Calculated properties

Pd4NiIn5 (No. 123) was studied in PET-OMat-S (machine-learned potential), where its bulk modulus B equals 105 GPa.
Within PET-OMat-S (machine-learned potential), Sc3CuAl2 (No. 123) is found to have a bulk modulus B of 79 GPa.
Within LDA, GeSb3 (R-3m) is found to have a bulk modulus B of 43 GPa.
Within PBEsol, CoNi3Al3 (No. 44) is found to have a bulk modulus B of 167 GPa.
Zr4Co3Rh3Ni6 (No. 69) was studied in PET-OMat-S (machine-learned potential), where its bulk modulus B equals 175 GPa.
Within MACE-MPA-0 (machine-learned potential), Pt9Li2Ag (No. 164) is found to have a bulk modulus B of 178 GPa.
TaRh3 (R-3m) was studied in r2SCAN, where its bulk modulus B equals 287 GPa.
SrPd4Ag (F-43m) was studied in HSE06, where its bulk modulus B equals 100 GPa.
MgZn5SSe5 (No. 6) was studied in SevenNet-l3i5+D3(BJ) (machine-learned potential), where its bulk modulus B equals 65 GPa.
Nb2Rh3Zn (P4/mmm) was studied in SevenNet-l3i5 (machine-learned potential), where its bulk modulus B equals 182 GPa.
Fe2CoPdNi2 (No. 12) was studied in EAM (force field), where its bulk modulus B equals 152 GPa.
Within PBEsol, Rb2RuCl5Br (No. 107) is found to have a bulk modulus B of 14 GPa.
ordered Hf1.5Zr0.5Al (No. 164) was studied in PBEsol, where its bulk modulus B equals 117 GPa.
OsRh4 (C2/m) was studied in r2SCAN, where its bulk modulus B equals 307 GPa.
Within MEAM (force field), MoPd7 (No. 139) is found to have a bulk modulus B of 208 GPa.
Within PET-MAD-S 1.6 (machine-learned potential), YPd2Sn (No. 194) is found to have a bulk modulus B of 105 GPa.
Within PBEsol, Ag5Cu (No. 8) is found to have a bulk modulus B of 123 GPa.
Within PBEsol, RuRh4Pt7 (No. 164) is found to have a bulk modulus B of 295 GPa.
Within EAM (force field), MgPtPd4 (Cmmm) is found to have a bulk modulus B of 153 GPa.
Within PBEsol, TiVCoAl (No. 216) is found to have a bulk modulus B of 165 GPa.
Within r2SCAN, LaYbSe3 (No. 63) is found to have a bulk modulus B of 68 GPa.
Within PBEsol, Ba3Au8Sn3 (No. 12) is found to have a bulk modulus B of 68 GPa.
BaPbSrCaTe4 (No. 10) was studied in MACE-MPA-0 (machine-learned potential), where its bulk modulus B equals 35 GPa.
Mg3Y3Ir2Au (P-62m) was studied in PET-MAD-S 1.6 (machine-learned potential), where its bulk modulus B equals 87 GPa.
CoNi3Cu6 (C2) was studied in EAM (force field), where its bulk modulus B equals 131 GPa.
Ca6Mg2N (No. 225) was studied in PBEsol, where its bulk modulus B equals 29 GPa.
Within PBEsol, Al3As2Sb (No. 31) is found to have a bulk modulus B of 65 GPa.
Within PBEsol, Pb3ZnSTe3 (No. 38) is found to have a bulk modulus B of 36 GPa.
Within PBEsol, Fe3Co2PtNi6 (No. 156) is found to have a bulk modulus B of 223 GPa.
ZrTaNi4 (No. 216) was studied in PET-OMat-S (machine-learned potential), where its bulk modulus B equals 187 GPa.
Ti2TaZn6 (No. 191) was studied in PBEsol, where its bulk modulus B equals 134 GPa.
Within PBEsol, CsScS2 (R3m) is found to have a bulk modulus B of 50 GPa.